First-principles data

Task: estimate the DFT-r2SCAN result for ZrRhPt6 (space group P4/mmm, no. 123).
Answer: resistivity times mean free path along worst axis 11.2 ×10⁻¹⁶ Ω m² and spin polarisation of current 15 %

Q: What does r2SCAN+rVV10 give for RhIrBi6 (space group P-1)?
A: The electrons per atom (filled shells, Bi 6p) is 3.1 and the band centre from the Fermi level (filled shells, Bi 6p) is -2.94 eV.